First-principles data

| formula | space group | functional | formation energy [eV/atom] |
|---|---|---|---|
| tetragonal AgBiCu23As7S32 | P-42m | r2SCANh | -0.30 |
| tetragonal Sr4As2O | I4/mmm | r2SCAN+rVV10 | -1.88 |
| orthorhombic LiBa2AlO4 | Cmc21 | DFT-r2SCAN | -2.80 |
| orthorhombic Li3Nb2VO6 | Cmcm | DFT-r2SCAN | -2.60 |
| monoclinic NaSbOF4 | C2/c | r2SCAN+rVV10 | -2.57 |
| triclinic Na2Ca6Mn8H3Si15BO45 | P1 | r2SCAN+U | -2.81 |
| YInSe3 | Cmc21 | r2SCAN+rVV10 | -1.41 |
| monoclinic Hf5Nb4C6 | C2/m | DFT-r2SCAN | -0.82 |
| monoclinic CsInS2 | C2/c | r2SCAN+rVV10 | -1.21 |
| trigonal GaAl2N3 | P3m1 | DFT-r2SCAN | -1.30 |
| trigonal CoNi2 | P-3m1 | DFT-r2SCAN | 0.00 |
| triclinic Zr6SiBr8Cl4 | P-1 | DFT-r2SCAN | -1.58 |
| Ca2MgPd13Si2 | P4/mmm | DFT-r2SCAN | -0.60 |
| monoclinic Sr15Cu(O2)16 | C2/m | r2SCAN0 | -1.95 |
| rhombohedral Al32O45 | R32 | DFT-r2SCAN | -3.18 |
| rhombohedral In8W7Se15S7 | R3 | r2SCANh | -0.73 |